Computed values

orthorhombic Nb2HfP (Cmcm, orthorhombic), (010) facet, 4.9 Å film by r2SCAN meta-GGA -> surface energy per unit area 2.35 J m⁻²